Zn at the Σ7 [-111] symmetric tilt boundary with a (321) boundary plane in bcc Mo, one solute per 0.93 nm² of boundary area by DFT (r2SCAN) (remark: only its sign was checked against measurements) -> Rice-Wang change in work of separation per solute atom, solute at its most stable site on either fracture surface (negative if embrittling) -0.70 eV, change in the Griffith work of interfacial separation due to the solute (most stable site on either fracture surface) -0.12 J m⁻²
O at the Σ13 (431)[-111] symmetric tilt grain boundary in fcc Cu, one solute atom per 0.98 nm² by DFT (r2SCAN) (remark: only its sign was checked against measurements) -> Rice-Wang change in work of separation per solute atom, solute at its most stable site on either fracture surface (negative if embrittling) -0.87 eV, change in the Griffith work of interfacial separation due to the solute (most stable site on either fracture surface) -0.14 J m⁻²